Computed values

r2SCAN+U predicts that cubic ZnF2 in Fm-3m has a net magnetic moment μ of 0.0 μB/atom.

PBE predicts that orthorhombic CuPdLi in Cmmm has a net magnetic moment μ of 0.0 μB/atom.